Formula  System  Functional  Remark  Energy relative to the wurtzite film [meV per formula unit]
layered hexagonal (held flat) GaN with Ca on 16.7% of the cation sites and Zr on 16.7% of the cation sites  clamped to the wurtzite phase's (0001) plane at +2% biaxial strain, one quasi-random Ga32Ca8Zr8N48 cell  r2SCAN  not checked against measurements  250.6
layered hexagonal (held flat) AlN with Zn on 16.7% of the cation sites and Hf on 16.7% of the cation sites  clamped to the wurtzite phase's (0001) plane at +1% biaxial strain, one quasi-random Al32Zn8Hf8N48 cell  HSE06 on r2SCAN+rVV10 geometries  not checked against measurements  261.0
layered hexagonal (held flat) GaN with Mg on 8.33% of the cation sites and Hf on 8.33% of the cation sites  clamped to the wurtzite phase's (0001) plane at +2% biaxial strain, one quasi-random Ga40Mg4Hf4N48 cell  PBEsol  not checked against measurements  325.1
AlN:Ca,Zr (8.33 and 8.33 cat%, respectively), layered hexagonal structure with the layers fixed flat  clamped to the wurtzite phase's (0001) plane at +2% biaxial strain, one quasi-random Al40Ca4Zr4N48 cell  r2SCAN  not checked against measurements  244.8